Task: estimate the DFT (PBEsol) result for Sr2CaNBi in P4/mmm.
Answer: elastic-constant Debye temperature T_D 304.1 K

Task: estimate the DFT (PBEsol) result for GeSiC2 in P-4m2.
Answer: elastic-constant Debye temperature T_D 880.3 K

Task: estimate the DFT (PBEsol) result for AlIn2NP2 in Imm2.
Answer: elastic-constant Debye temperature T_D 356.1 K

Task: estimate the DFT (PBEsol) result for Al3Cu in R-3m.
Answer: elastic-constant Debye temperature T_D 421.2 K

Task: estimate the DFT (PBEsol) result for AlNi in P-6m2.
Answer: elastic-constant Debye temperature T_D 524.7 K

Task: estimate the DFT (PBEsol) result for hexagonal NiSe in P63/mmc.
Answer: elastic-constant Debye temperature T_D 271.1 K

Q: What does PET-OMAD-S (machine-learned potential) give for AgSr in P4/mmm?
A: The elastic-constant Debye temperature T_D is 186.0 K.

Q: What does DFT (PBE) give for Li4H3Cl in Pm-3m?
A: The elastic-constant Debye temperature T_D is 708.0 K.